Calculated properties

Calculations on a single Mo adatom on Al(111) with Cu in a quarter of its top layer with r2SCAN+rVV10 (remark: this method missed its lab check on metal adatoms; the adatom is metastable, as it's lower once it enters or rearranges the surface; the adatom is partly embedded, or the surface buckles under it; functionals disagree on its spin; the added element's arrangement is assumed) yield an adsorption energy from the free atom (negative if bound) of -3.451 eV. With ωB97M(2) with measured sublimation enthalpies, we obtain for the reaction Mo(N(CH3)2)4(g) + 4 N2H4(g) → Mo(s) + 8 HCN(g) + 16 H2(g) + 2 N2(g) (remark: the same calculation in ωB97M-V missed its lab check) a reaction enthalpy at 298 K of 6.39 eV. With LAK on r2SCAN geometries, we obtain for an O atom (bonded to 3 In and 1 Zn; 3.77 Å from the defect) at an O vacancy (charge +2; the missing O was bonded to 2 In and 2 Zn; nearest metals In at 2.4 Å, In at 2.5 Å, Zn at 2.5 Å, Zn at 2.9 Å and Zn at 2.9 Å) in a-In-Zn-O (cation ratio In:Zn = 1:3) (remark: such values missed their lab check; a learned potential made the glass) a quadrupole coupling C_Q of ¹⁷O of 3.13 MHz. With ωB97M-V/SMD//B3LYP-D4, we obtain for the intermediate in the aqueous cleavage of the Ge-Ge bond of GeH2(GeH3)-GeH3 (a cluster model of germanium) by HF2⁻ (6 further explicit waters, etchant at 1 mol/L, direct path with no adduct; at this point: with the bond broken and a new group on the center) a Ge-Ge Wiberg bond order (bond to the leaving group) of 0.10, an intrinsic atomic orbital charge on the central Ge of 0.64 e, an intrinsic atomic orbital charge on the leaving Ge of -0.28 e and a Ge-F Wiberg bond order (new bond) of 0.46. Calculations on gadolinium-doped wurtzite GaN (33.3% of cation sites) (film orientation (0001), biaxial strain 0%, one Ga32Gd16N48 SQS, switching path: uniform, via layered hexagonal) with LDA (remark: the same calculation in r2SCAN+rVV10 missed its lab check; real films switch at far lower fields) yield an intrinsic coercive field from the path's steepest slope (forward) of 30.2 MV/cm and an intrinsic coercive field from the path's steepest slope (backward) of 30.7 MV/cm. Calculations on the band of the Si-O stretch of O bonded to Hf and Si (one mode per cell) at the reacting site after the step O-H* + Si2Cl6 → O-Si(SiCl3)Cl2* + HCl (SiCl3 = trichlorosilyl) on hydroxylated monoclinic HfO2(-111), with 2.3 terminal OH and 2.3 bridging OH per nm² (1.3 nm² cell) with r2SCAN+rVV10 (remark: not checked against measurements; the product may have lower forms) yield an infrared intensity (per cell, field normal to the surface) of 78 km/mol. Calculations on an H atom (neighbours Zn at 1.70 Å (which has 2 O), Zn at 2.04 Å (3 O), Zn at 2.05 Å (5 O); nearest O at 2.50 and 2.55 Å) at an O vacancy with one H 2.4 Å away (charge -1; as H on metal; the missing O was bonded to 4 Zn; the metals nearest to the vacant site are Zn at 1.6 Å, Zn at 1.6 Å, Zn at 1.8 Å, Zn at 2.3 Å and Zn at 3.2 Å) in a-Ga-Zn-O (cation ratio Ga:Zn = 1:5) with HSE06 on r2SCAN geometries (remark: such values missed their lab check, which had only other elements; a learned potential made the glass; the structure isn't a minimum in HSE06; it may ionize in a larger cell; metals trap two of the electrons, and in HSE06 such forms are almost never as stable as charge +1) yield a quadrupole coupling C_Q of ²H of 0.045 MHz and a field-gradient asymmetry η of 0.22. Calculations on a near-interface V_Ga for SiO2 on polar-face GaN (1.2 Å inside GaN from its N-polar (000-1) interface with SiO2 (interface 2), bonded to 4 N) with HISS (remark: one site in one model; a metastable level in HSE06; the defect moves or rebonds away from this site; not converged with the cell's size; an unsure charge correction; the same calculation in HSE06 missed its lab check) yield a transition level above valence band of GaN (-2/-3) of 2.39 eV. With BEEF-vdW on rev-vdW-DF2 geometries, we obtain for an ordered monolayer of C6H6O (R-OH → RO* + H*, R = phenyl, H* on a surface anion) on pristine (1-102) face of the α polymorph of Al2O3 (remark: this kind of calculation missed its lab check) a packing density with the lowest energy per molecule (out of 2.74 and 4.11) of 2.74 molecules/nm². Calculations on an Al-site vacancy adjacent to Ga substituting for Al in wurtzite aluminum nitride (charge -1, spin 1, about C1 symmetry, nucleus: Al with 4 N at 1.87 to 1.89 Å, 1.87 Å from the atom with the most spin) with HSE (remark: the isotropic part lacks core polarization) yield a principal ²⁷Al hyperfine value (smallest in size) of -12.9 MHz, a principal ²⁷Al hyperfine value (middle in size) of -14.5 MHz and a principal ²⁷Al hyperfine value (largest in size) of -14.8 MHz. With HSE06 on r2SCAN geometries, we obtain for a Zn atom (bonded to 4 O; 2.40 Å from the defect) at an O vacancy holding two H (charge +2; as one H on metal and a hydroxyl; the missing O was bonded to 3 In and 1 Zn; nearest metals Zn at 1.9 Å, In at 2.1 Å, In at 2.2 Å, Ga at 3.7 Å and In at 3.8 Å) in amorphous In-Ga-Zn oxide (In:Ga:Zn = 2:1:2) (remark: such values missed their lab check; a learned potential made the glass; the sign means little, as η is near 1) a quadrupole coupling C_Q of ⁶⁷Zn of -4.7 MHz. With r2SCAN+rVV10, we obtain for the band of the torsion of OH bonded to Si (one mode per cell) at the reacting site before the step O-MoCl4* + SiH4 → O-MoHCl3* + SiH3Cl (earlier: MoCl5 binds at O-H and loses Cl as HCl) on hydroxylated (101) face of α-cristobalite SiO2 with 4.9 OH nm⁻² present as single silanols (supercell cross-section 1.6 nm²) (remark: such values missed their lab check in r2SCAN+rVV10) a harmonic wavenumber of 519 cm-1 and a harmonic wavenumber with D in place of H of 381 cm-1. With r²SCAN, we obtain for an O atom (bonded to 3 Ga; 3.81 Å from the defect) at an O vacancy (charge 0; the missing O was bonded to 3 Ga; nearest metals Ga at 1.4 Å, Ga at 1.7 Å, Ga at 2.5 Å, Ga at 3.3 Å and Ga at 3.4 Å) in amorphous Ga2O3 (remark: not checked against measurements; a learned potential made the glass; with the core hole its sign may differ) an initial-state O 1s binding-energy shift (relative to its element's mean in the defect-free film) of -0.15 eV and an initial-state O 1s binding-energy shift (relative to the same atom without the defect) of -0.12 eV. With HSE, we obtain for a Ge-site vacancy in α-quartz germanium dioxide (space group P3121, #152) (M_tot = 0 μ_B at q = 0, M_tot = 1 μ_B at q = -1, metastable state at q = 0) (remark: a lower electronic state was found; it has rearranged away from the named sites; one charge is never the lowest (negative U); such values missed their lab check) a relaxation energy (charge 0, from the geometry of charge -1) of 3.85 eV. Calculations on the reaction Ti-O + CH3OH → Ti-OCH3 + H-O of one molecule with one Ti-O bond in amorphous TiO2 (at one 1.84 Å bond picked for a low transition state, with the attacked Ti bonded to 6 O, and the leaving O to 2 Ti at an angle of 101° to the bond) with PBE0-D3(BJ) on r2SCAN+rVV10 geometries (remark: barely checked against measurements; a learned potential made the glass; other bonds change too; probably about 0.2 eV too low, to judge by coupled cluster on molecules; the search is unsure in glasses with a metal) yield an activation barrier (from the molecule's lowest state beside the bond) of 0.27 eV. Calculations on the reaction Ru(cymene)* + O* → Ru(cyclo[C(C(CH3)2)CHCHC(CH3)CHCH])* + OH* on Ru(0001) (cymene: p-cymene) with harmonic transition-state theory on RPBE//rev-vdW-DF2 (remark: an adsorbate's ring lies on the surface, and has nearly left its metal; the barrier may be too low, as DFT didn't follow the whole path) yield a log10 of the backward rate constant in s⁻¹ (300 °C, per site at unit coverages) of 12.9. Calculations on Nb-doped InGaZnO4 (R3m, 6.25% of In sites, 7.7×10²⁰ cm⁻³) (Ga, Zn in separate layers, ordered array of neutral dopants, undoped-host r2SCAN cell, site point group 3m, SOC off) with LAK on r2SCAN geometries (remark: not checked against measurements; another form is close in energy, and other methods may prefer it) yield a band velocity relative to the undoped band's (corrected for the array's band folding, at the Fermi surface) of 0.97, a spectral weight kept by the unfolded band (at the Fermi surface) of 95 %, a share of the band on Nb (at the Fermi surface) of 2.8 % and a share of the band on the replaced atom before doping (at the Fermi surface) of 1.8 %. With optB88-vdW//rev-vdW-DF2, we obtain for the reaction CH3CH2I* → CH2CH2I* + H* on Rh(111) precovered with 1.9 (Cp) per nm² (1.57 nm² cell) (remark: the same calculation in rev-vdW-DF2 missed its lab check on clean surfaces' barriers; only an estimate, as no saddle converged; the clean surface's cell may differ in width; further bonds break past the saddle) an energy of the transition state less that on the clean surface, both relative to the gas of 0.85 eV. Calculations on vanadium substituting for Al in ordered Ga0.25Al0.75P (space group P-43m, #215) (ordered alloy) with HSE (remark: less sure for a partly filled d or f shell; a charge may not be stable; this method missed its lab check) yield a transition level above valence band (+1/0) of 0.03 eV and a transition level below conduction band (+1/0) of 2.28 eV. Calculations on vacancy-mediated Mo diffusion in AlOs (space group Pm-3m, #221) (substitutional on the Al site, paired with an Al vacancy, chemical potentials limited by the elemental phases or spontaneous vacancy formation, competing compounds neglected) with PBEsol on r2SCAN geometries (remark: the same calculation in r2SCAN missed its lab check; diffusion in real samples may be far faster) yield an activation energy of diffusion with equilibrium vacancies (Os-rich) of 7.20 eV and an activation energy of diffusion with equilibrium vacancies (Al-rich) of 7.91 eV. Calculations on the reaction SiH2SiH2* → 2 SiH2* on Ni-terminated δ-Ni2Si(100) (axes b < a < c) precovered with 13.4 Si per nm² (cell cross-section 1.05 nm^2) with RPBE//rev-vdW-DF2 (remark: not checked against measurements; the surface itself rearranges) yield a reaction energy (each species adsorbed separately) of -0.01 eV. Calculations on the insertion channel of the gas-phase SiF2 + SiH(CH3)3 reaction leading to CH3Si(CH3)2SiHF2 with transition-state theory with Eckart tunneling on CCSD(T)//ωB97X-D3(BJ) (remark: the same calculation in ωB97M-V missed its lab check on rates; may be far slower at low pressure) yield a log10 of the rate constant in cm³ molecule⁻¹ s⁻¹ (100 °C, high-pressure limit) of -28.1, a log10 of the rate constant in cm³ molecule⁻¹ s⁻¹ (200 °C, high-pressure limit) of -25.1, a log10 of the rate constant in cm³ molecule⁻¹ s⁻¹ (300 °C, high-pressure limit) of -23.2 and a log10 of the rate constant in cm³ molecule⁻¹ s⁻¹ (400 °C, high-pressure limit) of -21.8. With ωB97M-V/SMD//B3LYP-D4, we obtain for the aqueous cleavage of the Ge-O bond of Ge(OH)3-OGe(OH)3 (a cluster model of GeO2) by HF2⁻ (4 further explicit waters, etchant at 1 mol/L, associative path) (remark: this method missed its lab check) an electronic energy of the product complex relative to the separated reactants of -108.7 kJ/mol. With r²SCAN, we obtain for substitutional tungsten (W_Ga) near the interface in an amorphous Al2O3-on-InGa3Zn2O8 stack, both layers amorphous (6.4 Å into the a-InGa3Zn2O8 from interface 1) (remark: one site in one model; shallow levels aren't counted; includes a wider rearrangement of the stack) a stable charge across the gap of amorphous InGa3Zn2O8 of 3 e.